First-principles data

Formula & System & Functional & Remark & Peak restoring force F$_{max}$ on the ejecting fragment [eV/Å] & Δz at F$_{max}$ for the departing fragment [Å] \\
\hline
monoclinic HfO$_{2}$($\bar{1}$11), starting from the bare surface, with 2 Cl put in place of O at 3.1 per nm² & recoil ejection of Hf from the surface, kick along the outward normal to the Hf atom, which has 5 Hf-O and 1 Hf-Cl bonds to the surface and lies 2.63 Å below the highest atom, 1.31 nm² cell at 0 K, one trajectory after a recoil of 22.56 eV, the departing fragment being the kicked atoms with any ligands that hung on them, less any that have broken away & r²SCAN molecular dynamics & may be off, as the trajectory didn't conserve energy well & 7.01 & 2.52 \\